First-principles data

PET-MAD-S 1.6 (machine-learned potential) gives Cs₂PtCl₃F₃ (Fmm2) (remark: doubtful: the cell and its end members may not have kept one structure) an energy of mixing from Cs2PtF6 and Cs2PtCl6 in the Fm-3m structure of 29.38 meV/atom.
r2SCAN+SOC predicts that Cs₂PtCl₅F (I4mm) has an energy of mixing from Cs2PtF6 and Cs2PtCl6 in the Fm-3m structure of 15.75 meV/atom.